Computed values

| Crystal | Symmetry | Method | Formation energy [eV per atom] | experiment |
|---|---|---|---|---|
| C40 NbSi2 | P6222 | r2SCAN | -0.54 | formation enthalpy = -138.1 kJ/mol (hexagonal, 298 K) |